DFT results

We ran PBE0@PBE on HgZnS2 in P3m1 (+0.8% biaxial strain in the (0001) plane) and found that its theoretical minimum direct band gap is 1.972 eV. We ran PBEsol on an isolated sheet of mercury indium oxide Hg2In2O5 and found that its E_vac − E_VBM is 7.41 eV. We ran PBE+D3(BJ) on Sb2Se2Te in R3m (+2% biaxial strain in the (0001) plane) and found that its strain energy is 5.567 meV/atom and its avg. in-plane stress (+ = tension) is 1.587 GPa. When the dysprosium iron silicide Dy3Fe6Si2 in Im-3m, #229 is calculated with PBE, the lattice parameter along the a axis is 8.810 Å. We ran PBE+D3(BJ) on PtTe2 (platinum ditelluride) in P-3m1, #164 (+2% (10-10) biaxial strain) (remark: without LO-TO splitting) and found that its highest optical phonon frequency at Γ is 169 cm-1. We ran PBEsol on the indium gallium nitride In3GaN4 in Cm, #8 (-1.2% (100) biaxial strain) and found that its strain energy is 3.793 meV/atom and its avg. in-plane stress (+ = tension) is -3.423 GPa. When Mn6AlGaC2 in Fm-3m (-0.8% uniaxial strain along [111]) is calculated with CHGNet 0.3.0 (machine-learned potential), the strain energy is 0.166 meV/atom and the uniaxial normal stress (compression negative) is -0.550 GPa. We ran MACE-MPA-0 (machine-learned potential) on KAlZr2O6 in Amm2 (started as Amm2) and found that its formation energy is -2.92 eV atom⁻¹. When an isolated sheet of Ga3P2N is calculated with r²SCAN, the electron affinity (EA) is 3.39 eV. When Mn2PBr in R3m (at 1.5 GPa) is calculated with rev-vdW-DF2, the average volume per atom is 18.5 Å^3/atom. When CuGaSiO4 in I212121, #24 (at 3 gigapascals) is calculated with r²SCAN (remark: doubtful), the directional harmonic mean hole mass ⟨1/mh*⟩⁻¹ is 8.009 mₑ. When Si5Ge3 in P-43m, #215 (+1.2% (111) biaxial strain) is calculated with PBE, the directional harmonic mean hole mass ⟨1/mh*⟩⁻¹ is 0.159 mₑ, the strain energy is 3.622 meV/atom and the avg. in-plane stress (+ = tension) is 2.183 GPa.